## Li2PoO3 [#67]
r2SCAN+rVV10 results
calculated band gap Eg: 2.9 eV